Computed values

Q: What does DFT-r2SCAN give for Br trapped at a vacancy of Co in CoAl in Pm-3m (Br next to 8 Al and 6 Co, including the vacancy's formation, Br taken from Br2 gas, removed Co referred to the pure element) (remark: not checked against measurements; run without spin, though r2SCAN would give the crystal moments)?
A: The solution energy (without zero-point energy) is 6.16 eV and the solution energy (with zero-point energy) is 6.18 eV.

Task: estimate the DFT-r2SCAN result for a Mn atom occupying a B lattice site in B2Hf in P6/mmm, No. 191 (rich limits set by the pure elements or spontaneous vacancies, ignoring other compounds) (remark: not checked against measurements; may not be converged with the cell's size).
Answer: solution energy (Hf-rich, Mn from bulk Mn) 3.52 eV and solution energy (B-rich, Mn from bulk Mn) 5.13 eV

Q: What does RPBE on r²SCAN geometries give for an Os atom occupying a C lattice site in CTa in Fm-3m, No. 225 (rich limits set by the pure elements or spontaneous vacancies, ignoring other compounds) (remark: not checked against measurements)?
A: The solution energy (Ta-rich, Os from bulk Os) is 6.21 eV and the solution energy (C-rich, Os from bulk Os) is 6.62 eV.

Q: What does r²SCAN+rVV10 on rescaled r²SCAN geometries give for F at an interstitial site in NNb2 in P-31m, No. 162 (most stable site, F taken from F2 gas) (remark: not checked against measurements)?
A: The solution energy (without zero-point energy) is -0.95 eV and the solution energy (with zero-point energy from r2SCAN) is -0.89 eV.

Q: What does DD-PBE0 on r²SCAN geometries give for an extra Ir atom in amorphous TiSi2O6 (charge -1, Fermi level at mid-gap, mean over cells' lowest sites) (remark: not checked against measurements; a learned potential made the glass; the glass settled further in some cells)?
A: The solution energy (against a free Ir atom) is -1.06 eV.

Q: What does r²SCAN+rVV10 give for one HCl molecule in a-SiO2 (normal density, bond-switching model) (at one cell's lowest site, centred 2.74 Å from the nearest atom of the undisturbed glass, closest contact H to O 1.74 Å) (remark: not checked against measurements; the glass is a bond-switching model)?
A: The solution energy (from the free gas, negative if bound) is -0.38 eV and the zero-point correction to the solution energy is 0.06 eV.

Q: What does RPBE on r²SCAN geometries give for Ga on Ti's site in Ti2AlC in P63/mmc (remark: not checked against measurements)?
A: The solution energy (against bulk Ga and bulk Ti) is 2.93 eV.

Task: estimate the DFT-r2SCAN result for a surplus Ir atom in BPSG with three B and two P atoms per 14 Si atoms (charge 0, mean over cells' lowest sites) (remark: not checked against measurements; the glass is a bond-switching model).
Answer: solution energy (against bulk Ir) 4.13 eV and solution energy (against a free Ir atom) -2.98 eV

Task: estimate the RPBE on r²SCAN geometries result for an In atom occupying a Ta lattice site in N2TaTi in I41/amd, No. 141 (an ordered alloy) (remark: not checked against measurements).
Answer: solution energy (against bulk In and bulk Ta) 3.99 eV

Q: What does PBEsol on r²SCAN geometries give for interstitial Au in Ta4N5 in I4/m (remark: not checked against measurements; a lower, disordered structure isn't counted)?
A: The solution energy (against bulk Au) is 5.88 eV.

Q: What does RPBE on r²SCAN geometries give for a Li atom occupying a Ni lattice site in Ni3Si in Pm-3m, No. 221 (rich limits set by the pure elements or spontaneous vacancies, ignoring other compounds) (remark: not checked against measurements)?
A: The solution energy (Ni-rich, Li from bulk Li) is 0.27 eV and the solution energy (Si-rich, Li from bulk Li) is -0.29 eV.

Q: What does HSE06 on r²SCAN geometries give for amorphous Al2SiO5 with one added Ni atom (charge -1, Fermi level at mid-gap, mean over cells' lowest sites) (remark: not checked against measurements; a learned potential made the glass)?
A: The solution energy (against a free Ni atom) is 0.03 eV.